* AgPtSbS2 [Cmc21]: r²SCAN formation energy from the elements -0.38 eV per atom
* hexagonal Ti2PdAl3 [P63/mmc, No. 194]: r²SCAN formation energy from the elements -0.62 eV per atom
* triclinic Ni2Rh13 [P-1, No. 2]: r²SCAN formation energy from the elements 0.16 eV per atom
* orthorhombic Sb2Te2S [Pnma, No. 62]: r2SCAN+rVV10 formation energy from the elements -0.15 eV per atom
* NiAs-type CuSn [P63/mmc]: r²SCAN formation energy from the elements 0.01 eV per atom
* monoclinic Pd3AuPb2Bi2 [Cm, No. 8]: r²SCAN formation energy from the elements -0.21 eV per atom
* orthorhombic RbCu2TaSe4 [Ama2, No. 40]: r²SCAN formation energy from the elements -0.89 eV per atom
* monoclinic Sr2Pd6Ge [C2/m, No. 12]: r²SCAN formation energy from the elements -0.61 eV per atom